## BaZnO2 (C2/c, #15)
r2SCAN meta-GGA results
magnetic moment per atom: 0.00 Bohr magnetons per atom

## Ca4Rh3H12 (Im-3m, #229)
r2SCAN meta-GGA results
ħω_p (r²SCAN): 4.77 eV
ρ(300 K) for 8 nm × 8 nm wire from r2SCAN: 9.4 uOhm cm
ρph(77 K) from Ziman's formula with r2SCAN: 0.28 uOhm cm
phonon-limited TCR at 300 K: 0.676 % per K
Drude mean free time of electrons at 300 K from the r2SCAN functional: 57.1 fs
ρ_max/ρ_min over crystal directions in r2SCAN: 1

## NaZr2CO2 (P-3m1, #164)
GGA-PBEsol results
minimum eigenvalue of the electron-phonon resistivity tensor ρe-ph at 300 K: 17.66 uOhm cm
resistivity anisotropy ρ_max/ρ_min: 64.45
phonon-limited electrical resistivity at 77 K from the Ziman formula: 1.83 uOhm cm
phonon-limited TCR at 300 K: 0.45 % per K
electron mean free time in the Drude model at 300 K: 10.1 fs
DFT-PBEsol intraband plasma frequency: 4.30 eV

## MgRh2P (Fm-3m)
r2SCAN meta-GGA results
E_form: -0.45 eV/atom

## Li3SrMg4Pt2 (R-3m)
a learned potential, on a structure that the potential relaxed and DFT didn't results
volume after relaxation with a machine-learning interatomic potential instead of DFT: 19.28 Å^3/atom
energy of formation ΔEf from a machine-learned interatomic potential at the geometry optimized with that potential rather than DFT: -0.404 eV/atom
machine-learned force field energy above the hull of competing phases (MLFF-optimised geometry, not optimised by DFT): 65 meV per atom

## chalcopyrite CaGeN2
evGW0 from r2SCAN results
minimum direct band gap (evGW0): 4.52 eV

## ThOS (P4/nmm)
r2SCAN+rVV10 results
mass per unit volume: 8.77 g/cm^3
energy above the convex hull of competing phases: -120 meV per atom
crystal binding energy relative to isolated atoms: 7.53 eV/atom
experimental value: density = 8.78 g/cm³ (PbFCl type, X-ray density)

## TlNdSe2 (R-3m)
HSE06 hybrid DFT results
remark: 4f levels left out
calculated Eg^dir: 2.45 eV

## HgAsO3 (P-31m, #162)
r2SCAN meta-GGA results
r2SCAN electronic dielectric constant: 4.19

## SrNiAsH2 (P6_3/mmc, #194)
r2SCAN meta-GGA results
mean atomic volume: 13.6 Å^3/atom

## AsCl5 (Pmmn)
rev-vdW-DF2 results
E_form: -0.58 eV/atom

## TeCl (C2/m, #12)
r2SCAN+rVV10 results
calculated Eg^dir: 1.11 eV

## Ho3In5 (Cmcm, #63)
r2SCAN meta-GGA results
mean atomic volume: 25.3 Å^3/atom

## B8 BaO
r2SCAN meta-GGA results
largest principal effective mass of holes: 1.80 m_0
energy separation to the next band at the valence band maximum: 0.92 eV
smallest splitting between the lowest and next conduction bands near the conduction band minimum: 2.28 eV
smallest separation ΔE_min to the next band for near-edge hole states: 0.00 eV

## Co2MnIn (Fm-3m, #225)
r2SCAN meta-GGA results
mean atomic volume: 13.8 Å^3/atom

## LaNiSnH2 (P6_3/mmc, #194)
r2SCAN+rVV10 results
plasma frequency along the direction where it is highest: 4.79 eV
plasma frequency anisotropy ωp,max/ωp,mid: 1.5